Calculated properties

## bare TiN(100) surface, reaction RuO4 → RuO3* + O* at a full inhibitor layer of trichloro(propyl)silane (bound by Si(nPr)Cl3 → SiC3H7Cl2* + Cl*; 1.7 per nm²), 1.78 nm² supercell, gas pressure 10 Pa
transition-state theory on r2SCAN+rVV10 results
remark: not checked against measurements; its electronic state is in doubt; with estimated vibrations
Arrhenius activation energy Ea with the adsorbed state as initial state, T = 250 °C: 1.83 eV
log10 of the first-order pre-exponential factor for reaction of the adsorbed species in s⁻¹ at 250 °C: 13.2
common logarithm of the forward reaction rate coefficient (per second, from the adsorbed state) at 250 °C: -4.4
log10 of the gross forward rate per site in s⁻¹ at 250 °C, not corrected for the reverse reaction: -4.4

## bare W(110), reaction HfCl4 → HfCl4* (between the inhibitors) at a full inhibitor layer of (dimethylamino)trimethylsilane (bound by SiMe3(NMe2) → SiC5H14N* + ½ H2; 2.0 per nm²), 1.48 nm² cell, gas at 10 Pa
transition-state theory on r2SCAN+rVV10 results
remark: not checked against measurements; from a constrained structure, not a true saddle; the inhibitors move aside, over an unknown barrier; the top may be a constrained point on the way into the layer; with estimated vibrations
Arrhenius activation energy Ea with the adsorbed state as initial state, T = 250 °C: 0.27 eV
log10 of the first-order pre-exponential factor for reaction of the adsorbed species in s⁻¹ at 250 °C: 12.1
common logarithm of the forward reaction rate coefficient (per second, from the adsorbed state) at 250 °C: 9.5
log10 kr (reverse reaction, kr in s⁻¹) at 250 °C: -3.3
log10 of the reactive sticking probability at 250 °C: -4.3

## amorphous MoO3 with 4.1 × 10¹⁴ OH/cm² (model of Mo native oxide), reaction Ru(dmbd)(CO)3 → Ru(dmbd)(CO)2* + CO (Ru(dmbd)(CO)3 = tricarbonyl(2,3-dimethylbutadiene)ruthenium), 1.46 nm² supercell, gas pressure 10 Pa
transition-state theory on HSE06-D3(BJ)//r2SCAN+rVV10 results
remark: r2SCAN+rVV10 missed its lab check on sticking probabilities; an approximate top, which may be no true saddle; an electron probably moves on adsorption; its electronic state is in doubt; one patch of a glass that a learned potential made
Arrhenius activation energy Ea with the adsorbed state as initial state, T = 250 °C: 1.13 eV
common logarithm of the forward reaction rate coefficient (per second, from the adsorbed state) at 250 °C: 2.5

## amorphous HfO2 with 6.7 OH per nm², reaction MoOF4 → MoOF3* + F*, 1.19 nm² cell, gas at 10 Pa
transition-state theory on HSE06-D3(BJ)//r2SCAN+rVV10 results
remark: r2SCAN+rVV10 missed its lab check on sticking probabilities; a higher saddle may lie on the way; includes a rearrangement of the surface; one patch of a glass that a learned potential made; other bonds change too; the adsorbed molecule has a nearly broken bond
Arrhenius activation energy Ea with the adsorbed state as initial state, T = 250 °C: 0.78 eV
common logarithm of the forward reaction rate coefficient (per second, from the adsorbed state) at 250 °C: 6.3
log10 of the gross forward rate per site in s⁻¹ at 250 °C, not corrected for the reverse reaction: 4.2

## clean Cu(111), reaction CoCp2 → Co(C5H5)* + C5H5* (CoCp2 = bis(cyclopentadienyl)cobalt) at a full inhibitor layer of butanethiol (bound by BuSH → C4H9S* + ½ H2; 6.1 per nm²), 1.48 nm² supercell, gas pressure 10 Pa
transition-state theory on rev-vdW-DF2//r2SCAN+rVV10 results
remark: not checked against measurements; a surface atom is drawn up, over an unknown barrier; from a constrained structure, not a true saddle; with estimated vibrations
Arrhenius activation energy Ea with the adsorbed state as initial state, T = 250 °C: 3.22 eV
common logarithm of the forward reaction rate coefficient (per second, from the adsorbed state) at 250 °C: -18.3
log10 of the reactive sticking probability at 250 °C: -32.8

## a-SiO2 with a surface OH coverage of 4.1 per nm², reaction [C2H2N3]* + HfCp(NMe2)3 → NMe2* + [C2H2N3]Hf(C5H5)(NMe2)2 (HfCp(NMe2)3 = (cyclopentadienyl)tris(dimethylamido)hafnium) at a full inhibitor layer of 1,2,4-triazole (bound by triazole + OH* → C2H2N3* + H2O; 3.4 per nm²), 1.45 nm² supercell, gas pressure 10 Pa
transition-state theory on r2SCAN+rVV10 results
remark: not checked against measurements; a higher saddle may lie on the way; an unconfirmed saddle; one patch of a glass that a learned potential made; the slab has a lower form; with estimated vibrations
Arrhenius activation energy Ea with the adsorbed state as initial state, T = 250 °C: 0.37 eV
log10 of the first-order pre-exponential factor for reaction of the adsorbed species in s⁻¹ at 250 °C: 11.2
common logarithm of the forward reaction rate coefficient (per second, from the adsorbed state) at 250 °C: 7.6
log10 of the reactive sticking probability at 250 °C: -3.8

## Cu2O(100) with 5.6 bridging OH per 100 Å² (model for the native oxide on copper), reaction O-H* + Hf(NMe2)4 → O-Hf(NMe2)3* + HNMe2 (Hf(NMe2)4 = tetrakis(dimethylamido)hafnium) at a full inhibitor layer of bis(dimethylamino)dimethylsilane (bound by SiMe2(NMe2)2 + H* → SiC4H12N* + C2H7N; 1.4 per nm²), 1.43 nm² supercell, gas pressure 10 Pa
transition-state theory on r2SCAN+rVV10 results
remark: not checked against measurements; an unconfirmed saddle; with estimated vibrations
Arrhenius activation energy Ea with the adsorbed state as initial state, T = 250 °C: 0.43 eV
log10 of the first-order pre-exponential factor for reaction of the adsorbed species in s⁻¹ at 250 °C: 9.9
common logarithm of the forward reaction rate coefficient (per second, from the adsorbed state) at 250 °C: 5.7
log10 kr (reverse reaction, kr in s⁻¹) at 250 °C: 2.0
log10 of the reactive sticking probability at 250 °C: -4.5

## β-Si3N4(0001) slab carrying 6.0 OH and 6.0 NH surface groups per nm², reaction O-H* + Ru(acac)3 → O-Ru(acac)2* + Hacac (Ru(acac)3 = tris(acetylacetonato)ruthenium), 1.50 nm² supercell, gas pressure 10 Pa
transition-state theory on optB88-vdW//r2SCAN+rVV10 results
remark: r2SCAN+rVV10 missed its lab check on sticking probabilities; a lower, reacted state exists; the saddle covers only part of the step; the slab has a lower form
Arrhenius activation energy Ea with the adsorbed state as initial state, T = 250 °C: 0.99 eV
common logarithm of the forward reaction rate coefficient (per second, from the adsorbed state) at 250 °C: 2.4
log10 kr (reverse reaction, kr in s⁻¹) at 250 °C: 3.9
log10 of the reactive sticking probability at 250 °C: -7.2